DFT results

compound; case; theory; thermoelectric power at 900 K and a carrier density of 1e+18 cm⁻³ [uV/K]; thermoelectric power at 900 K and a carrier density of 1e+19 cm⁻³ [uV/K]; thermoelectric power at 900 K and a carrier density of 1e+20 cm⁻³ [uV/K]; thermoelectric power at 900 K and a carrier density of 1e+21 cm⁻³ [uV/K]
thortveitite-type Y2Si2O7; valence-band holes; HSE06 + SOC; 838; 640; 442; 247